DFT results

Q: What does ωB97X-D3(BJ) give for the gas-phase abstraction Ta(N(CH3)2)5 + CH3 → Ta(CH3NCH2)(N(CH3)2)4 + CH4?
A: The C-H distance (reacting bond in the first reactant) is 1.11 Å, the C-H Mayer bond order (reacting bond in the first reactant) is 0.95, the Hirshfeld charge on the Ta in the first reactant is 0.73 e and the Hirshfeld charge on the C at the reaction site in the first reactant is -0.07 e.

Task: estimate the ωB97X-D3(BJ) result for the reactant complex of the gas-phase abstraction Al(C2H5)3 + F → Al(CH3CH)(C2H5)2 + HF (doublet).
Answer: C-H distance (bond that the reaction breaks) 1.10 Å, C-H Mayer bond order (bond that the reaction breaks) 0.93, F-H distance (bond that the reaction forms) 2.91 Å and F-H Mayer bond order (bond that the reaction forms) 0.00

Q: What does ωB97X-D3(BJ) give for the homogeneous gas reaction SiH(CH₃)₃ + CF₃ → SiH(CH₂)(CH₃)₂ + CHF₃ (abstraction route)?
A: The C-H distance (new bond in the second product) is 1.10 Å, the C-H Mayer bond order (new bond in the second product) is 0.99 and the Hirshfeld charge on the C in the second product is 0.21 e.

Task: estimate the ωB97X-D3(BJ) result for the homogeneous gas reaction Si(OCH₃)₄ + CH₃ → Si(OCH₂)(OCH₃)₃ + CH₄ (abstraction route).
Answer: C-H distance (new bond in the second product) 1.10 Å, C-H Mayer bond order (new bond in the second product) 1.00 and Hirshfeld charge on the C in the second product -0.17 e

Task: estimate the ωB97X-D3(BJ) result for the reactant complex of the gas-phase abstraction Sc(MeCp)3 + OH → Sc(cyclo[C(CH2)CHCHCHCH])(MeCp)2 + H2O (doublet).
Answer: C-H distance (bond that the reaction breaks) 1.10 Å, C-H Mayer bond order (bond that the reaction breaks) 0.93, O-H distance (bond that the reaction forms) 2.40 Å and O-H Mayer bond order (bond that the reaction forms) 0.00